ordered Hf0.5Zr0.5C [No. 123], Zr_Hf^0, pure-element reservoirs, 32-atom supercell / LAK (remark: doubtful: it includes the strain energy of another functional's geometry) / defect formation energy 0.30 eV
rock-salt TiC [Fm-3m], W substituting for Ti, 1 in 16 / r²SCAN / cell parameter a 4.332 Å / mean distance between the dopant and its 6 nearest neighbours 2.153 Å / volume change per atom -0.066 %
rock-salt NaBr(001) slab, 5.9 Å slab / r²SCAN / ionization potential (IP) 6.83 eV
GaTe, Vac_Te^0 in a sheet, supercell of 36 atoms / PBE (remark: doubtful) / electron affinity (EA) 4.50 eV
Si5C4Ge [Imm2] / TPSS / density of states within about 0.4 eV of the Fermi energy 0.085 states/eV per atom
ordered Ga0.75Al0.25As [No. 25], Zn_Al, substituted fraction x = 1/4 / PBEsol / cell parameter a 4.022 Å / b-axis lattice constant 8.033 Å / c 5.677 Å / mean distance between the dopant and its 4 nearest neighbours 2.426 Å / volume change per atom -0.370 %
MgCdSe2 [Pmn21], (010) surface, 8.5 Å film / PBEsol+D3(BJ) / theoretical band gap 2.12 eV
Cr6CdGe [No. 200] / PET-OMat-S (machine-learned potential) / atomic volume 12.9 Å^3/atom
GeSiCSn [P3m1] / PBE+D3(BJ) / density of states within about 0.2 eV of the Fermi energy 0.066 states/eV per atom
ordered Sn0.25Si0.25Ge0.5(11-20) slab [No. 156], 6.2 Å slab, dangling bonds saturated with H / PBEsol / nucleus-to-nucleus film thickness excluding hydrogen atoms 4.275 Å / minimum interatomic distance excluding H atoms 2.399 Å
MgCdZnS2O [No. 36] / PBE+D3(BJ) / atomic volume 18.4 Å^3/atom
ordered AlP0.75As0.25 [No. 38], P_As^0, -1.2% biaxial (001) strain, 32-atom supercell, elemental reference states / LDA / defect formation energy -0.35 eV
PtBi2(100) slab [No. 139], 8.5 Å slab / PBE / electron work function 4.35 eV
MoSeTe [Cm], sheet, 2 layers / HSE06@PBE (remark: doubtful) / electron affinity (EA) 3.77 eV
Hf2CN [No. 166] / PBE / density of states within about 0.4 eV of the Fermi energy 0.223 states/eV per atom
HfTi2N3(10-10) slab [No. 164], 5.4 Å slab / PBE / density of states within about 0.2 eV of the Fermi energy 0.544 states/eV per atom
cubic NiO / PBE (remark: not the ground state) / near-EF spin polarization 8.39 % / largest local magnetic moment (spin contribution) 1.450 Bohr magnetons [expt.: ordered moment = 1.93 μB (for Ni)]
BiScSe2Te [R3m], sheet, 2 layers / r²SCAN (remark: doubtful) / electron affinity (EA) 5.92 eV
GeSSe [No. 156], sheet, 1 monolayer / r²SCAN+D3(BJ) / E_f -0.17 eV per atom
ScCuS2(11-20) slab [No. 156], 3.7 Å slab / PBE / ionization potential (IP) 5.30 eV
In5P3Sb2 [I-4m2], (100) surface, 8.7 Å film / PBE+D3 / ionization potential (IP) 4.53 eV
ThNiIn [P31m], Al substituting for In, 1 in 9 / r²SCAN / cell parameter a 7.291 Å / c 4.142 Å / mean distance between the dopant and its 12 nearest neighbours 3.028 Å / volume change per atom -1.037 %
MoSSe [P3m1], Br substituting for Se (site 3 of 4), 25% Br / PBE+D3(BJ) / cell parameter a 3.204 Å / c 25.25 Å / mean distance between the dopant and its 3 nearest neighbours 2.689 Å / volume change per atom 1.322 %
2H-GeC, Vac_C^0, supercell of 48 atoms / r²SCAN+D3(BJ)-ATM / net spin magnetization integrated over the cell 2 Bohr magnetons / largest local magnetic moment (spin contribution) 0.121 Bohr magnetons
CsCl-type LiMg / LDA / density of states within about 0.4 eV of the Fermi energy 0.407 states/eV per atom / Hill shear modulus 18.89 GPa / Young's modulus (Voigt–Reuss–Hill average) 46.49 GPa / ν_VRH 0.231 / vL (polycrystal) 6.276 km/s / aggregate shear-wave velocity VS 3.714 km/s
Sc2Ni2Sn [P4/mbm], (100) surface, 10.7 Å film / PBE / avg. NN distance rNN 2.597 Å / separation of the film's two opposite outermost atomic planes 9.157 Å / minimum interatomic distance 2.481 Å
LiAg3Cl4(100) slab [No. 12], 6.4 Å slab / MS2 (remark: doubtful: it includes the strain energy of another functional's geometry) / γ_surf 0.25 J/m2
Sn4Ge2Se3Te3 [No. 6], Au_Ge (next to 1 Se and 5 Te), substituted fraction x = 1/4 / PBE (remark: doubtful: it includes the strain energy of another functional's geometry) / ΔE_sub 0.54 eV
NiSb2 [Pnnm], (100) surface, 10.4 Å film / PBE / avg. NN distance rNN 2.502 Å / separation of the film's two opposite outermost atomic planes 9.972 Å / minimum interatomic distance 2.456 Å
CaF2(111) slab [No. 225], 18.8 Å slab / r²SCAN / avg. NN distance rNN 2.348 Å / separation of the film's two opposite outermost atomic planes 17.28 Å / minimum interatomic distance 2.338 Å
InGa2As3(100) slab [No. 44], 10.2 Å slab / PBE / γ_surf 0.50 J/m2
CaFCl [P63/mmc], (11-20) surface, 9.8 Å film / r²SCAN / ionization potential (IP) 6.78 eV